Simulation summary

## KLaZr2O6 [No. 123]
vdW-DF results
remark: doubtful: it includes the strain energy of another functional's geometry
heat of formation: -3.43 eV/atom

## ScGaO3 [No. 12]
PBEsol results
remark: doubtful: it includes the strain energy of another functional's geometry
heat of formation: -2.73 eV/atom

## Cd4SnS3Te2 [No. 107]
r2SCAN results
heat of formation: -0.50 eV/atom

## Ni4Cu5Sn3 [No. 156]
PBE results
heat of formation: -0.03 eV/atom

## Ga2PAs [No. 46]
PBE results
remark: doubtful: it includes the strain energy of another functional's geometry
heat of formation: -0.34 eV/atom

## Sr2HfZrO6 [No. 123]
LDA results
heat of formation: -3.71 eV/atom

## Au2In2SeS3 [No. 5]
r2SCAN+D3(BJ)-ATM results
heat of formation: -0.47 eV/atom

## MgY4ScOs2 [R-3m]
LDA results
remark: doubtful: it includes the strain energy of another functional's geometry
heat of formation: -0.05 eV/atom

## PtNiGeSi [No. 4]
SCAN results
remark: doubtful: it includes the strain energy of another functional's geometry
heat of formation: -0.34 eV/atom

## TiW2NbO8 [No. 10]
PBEsol results
heat of formation: -2.41 eV/atom

## Sr2HgB2O6 [R-3m]
PBEsol results
remark: doubtful: it includes the strain energy of another functional's geometry
heat of formation: -2.32 eV/atom

## K3CoF6 [No. 225]
LDA results
remark: doubtful: it includes the strain energy of another functional's geometry
heat of formation: -2.59 eV/atom

## YAgTe2 [P-421m]
LDA results
heat of formation: -0.94 eV/atom

## InGa2PAs2 [No. 156]
PET-OMat-S (machine-learned potential) results
heat of formation: -0.28 eV/atom

## LaBiAl2O6 [No. 121]
WC results
remark: doubtful: it includes the strain energy of another functional's geometry
heat of formation: -2.76 eV/atom

## Pd6Li6Zn2SnGe [Fmm2]
LDA results
heat of formation: -0.46 eV/atom

## CsMoIn2F6 [No. 225]
r2SCAN results
heat of formation: -2.24 eV/atom

## TiVMnRu [No. 99]
PBEsol results
heat of formation: -0.45 eV/atom

## Zr2InSe3 [P-3m1]
PBEsol results
remark: doubtful: it includes the strain energy of another functional's geometry
heat of formation: -1.03 eV/atom

## RbLuF4 [R-3m]
PBE results
heat of formation: -3.58 eV/atom

## MnCoN [No. 62]
PBEsol results
remark: doubtful
heat of formation: -0.07 eV/atom

## CoPd3Si8 [No. 65]
PBEsol results
remark: doubtful: it includes the strain energy of another functional's geometry
heat of formation: -0.35 eV/atom

## Nb2ZrGeO8 [Pmm2]
PBE results
remark: doubtful: it includes the strain energy of another functional's geometry
heat of formation: -2.39 eV/atom

## MgCdZnO3 [P21]
PBEsol results
remark: doubtful: it relaxed to a cell whose proportions differ from the given one's by over 8%
heat of formation: -1.73 eV/atom

## SrSc2TiO6 [R32]
LAK results
heat of formation: -3.40 eV/atom

## Cd2Pb2S3Se [No. 156]
rev-vdW-DF2 results
heat of formation: -0.57 eV/atom

## MgZn4S4Se [No. 160]
PBEsol results
heat of formation: -0.84 eV/atom

## YScN2 [No. 12]
PET-MAD-S 1.6+D3(BJ) (machine-learned potential) results
heat of formation: -2.13 eV/atom

## Bi2RuFeO6 [No. 12]
SCAN results
remark: doubtful: it includes the strain energy of another functional's geometry
heat of formation: -1.10 eV/atom

## Au2CuSn3 [No. 194]
r2SCAN results
heat of formation: -0.11 eV/atom

## WTaSeTe3 [No. 156]
r2SCAN results
remark: doubtful: it includes the strain energy of another functional's geometry
heat of formation: -0.31 eV/atom

## SnSiGe2 [P-4m2]
PBE results
heat of formation: 0.08 eV/atom